DFT results

According to DFT (r2SCAN), a 2D sheet of WMoS₂Se₂ (biaxially strained in plane by -0.8%) has an electron affinity of 3.72 eV.
At the GW (G0W0@PBE) level, Li4InVO6 in Cm shows a calculated smallest direct gap of 5.144 eV.